DFT results

[DFT-r2SCAN] Sb substituting for Si at the coincidence interface of tetragonal WSi2(110) with N-terminated TiN(111), substituting on the most compressed Si site, one solute atom per 0.71 nm², matched at 4:9 surface cells, rotated by 0.2°, TiN strained by 1.2% and 0.4% (remark: not checked against measurements; an idealized interface, with no sites tried inside the TiN): segregation energy from a substitutional site in bulk WSi2 (negative if bound) = 0.74 eV
[DFT-r2SCAN] Ag substituting for W at the (112)[1-10] symmetric tilt grain boundary in C11b WSi2, substituting on the most open W site, one solute atom per 0.82 nm² (remark: not checked against measurements): segregation energy from a substitutional site in bulk WSi2 (negative if bound) = -1.00 eV
[DFT-PBEsol] Ru substituting for W at the coincidence interface of tetragonal WSi2(110) with Si-terminated 3C-SiC(111), one solute atom per 0.71 nm², matched at 4:9 surface cells, rotated by 0.2°, SiC strained by -1.7% and -2.5% (remark: not checked against measurements; an idealized interface, with no sites tried inside the SiC): segregation energy from a substitutional site in bulk WSi2 (negative if bound) (most stable site) = -2.01 eV